With RPBE ΔSCF on r2SCAN+rVV10 geometries, we obtain for a surface W atom (bonded to 10 W, and to N of the adsorbate; level with the adsorbate-free surface's top heavy atom) beside reacted N2O (split into N2 (on W) and O (on W)) on bare W(110) (coverage 0.88 per nm²) (remark: its lab check passed, but had no case like this; other products may be lower) a core-level W 4f7/2 binding energy (from the Fermi level, calibrated to one measured line) of 31.44 eV and a core-level W 4f7/2 binding-energy shift (relative to the substrate's own line) of 0.05 eV.
Calculations on a W atom (bonded to 2 O at 1.98 to 2.13 Å and 7 W at 2.70 to 3.27 Å; in the electrode's outer plane that the polarization points away from) in a stack of orthorhombic Hf0.5Zr0.5O2 between W(001) electrodes with 6.0 more O per nm² with PBEsol ΔSCF on r2SCAN geometries (remark: atoms' shifts narrowly missed their lab check; one small model of the interface; the stack has a lower, rebuilt form) yield a core-level W 4f7/2 binding energy (from the Fermi level, calibrated to one measured line) of 31.64 eV, a core-level W 4f binding-energy shift (relative to the mean line inside the electrode) of 0.59 eV, an initial-state part of the W 4f shift (relative to the mean line inside the electrode) of 0.74 eV and a final-state (screening) part of the W 4f shift (relative to the mean line inside the electrode) of -0.15 eV.
With RPBE ΔSCF on r2SCAN+rVV10 geometries, we obtain for a W atom (in C5O5W; bonded to 5 C, and to 3 Ru of the surface) of reacted W(CO)6 (split into C5O5W (on Ru) and CO (on Ru)) on (2×2)-O/Ru(0001) (0.25 ML, hcp hollow) (coverage 0.99 × 10¹⁴ cm⁻²) (remark: its lab check passed, but had no case like this; its calibration, in a metal, may not carry over; other products may be lower; less sure for a transition metal in a compound) a core-level W 4f7/2 binding energy (from the Fermi level, calibrated to one measured line) of 31.08 eV.
With PBEsol ΔSCF on r2SCAN+rVV10 geometries, we obtain for a W atom (in C4O4W; bonded to 4 C and O, and to 2 Mo of the surface) of the adsorbed product of the step W(CO)5* → W(CO)4* + CO* (earlier: W(CO)6 dissociates at its bond to CO) on bare Mo(110) surface (coverage 0.89 × 10¹⁴ cm⁻²) (remark: its lab check passed, but had no case like this; its calibration, in a metal, may not carry over; the product may have lower forms; less sure for a transition metal in a compound) a core-level W 4f7/2 binding energy (from the Fermi level, calibrated to one measured line) of 31.60 eV.
With LAK ΔSCF on r2SCAN geometries, we obtain for a W atom (bonded to 1 O at 2.11 Å and 10 W at 2.63 to 3.19 Å; in the electrode's outer plane) in a stack of amorphous Al2O3 layer between (110)-oriented tungsten electrodes with an additional 6.2 oxygen atoms per square nanometre (remark: atoms' shifts narrowly missed their lab check; one small model of the interface; the stack has a lower, rebuilt form) a core-level W 4f7/2 binding energy (from the Fermi level, calibrated to one measured line) of 31.25 eV and a core-level W 4f binding-energy shift (relative to the mean line inside the electrode) of 0.06 eV.
With PBEsol ΔSCF on r2SCAN geometries, we obtain for a W atom (bonded to 2 O at 2.04 to 2.09 Å and 8 W at 2.64 to 3.26 Å; in the electrode's outer plane) in a stack of amorphous HfO2 layer between (110)-oriented tungsten electrodes with an additional 6.2 oxygen atoms per square nanometre (remark: atoms' shifts narrowly missed their lab check; one small model of the interface; the stack has a lower, rebuilt form) a core-level W 4f7/2 binding energy (from the Fermi level, calibrated to one measured line) of 31.47 eV, a core-level W 4f binding-energy shift (relative to the mean line inside the electrode) of 0.35 eV, an initial-state part of the W 4f shift (relative to the mean line inside the electrode) of 0.53 eV and a final-state (screening) part of the W 4f shift (relative to the mean line inside the electrode) of -0.18 eV.
Calculations on a W atom (bonded to 6 F, and to Rh of the surface) of intact adsorbed WF6 on bare Rh(111) surface (coverage 1.01 × 10¹⁴ cm⁻²) with RPBE ΔSCF on r2SCAN+rVV10 geometries (remark: its lab check passed, but had no case like this; its calibration, in a metal, may not carry over; less sure for a transition metal in a compound) yield a core-level W 4f7/2 binding energy (from the Fermi level, calibrated to one measured line) of 34.14 eV.
Calculations on a W atom (in Cl3W; bonded to 3 Cl, and to 2 Ru and 2 Al of the surface) of reacted WCl5 (split into Cl3W (on Al and Ru) and 2 × Cl (on Al and Ru)) on clean (110) surface of RuAl (coverage 1.00 × 10¹⁴ cm⁻²) with r2SCAN ΔSCF on r2SCAN+rVV10 geometries (remark: its lab check passed, but had no case like this; its calibration, in a metal, may not carry over; other products may be lower; less sure for a transition metal in a compound) yield a core-level W 4f7/2 binding energy (from the Fermi level, calibrated to one measured line) of 32.60 eV.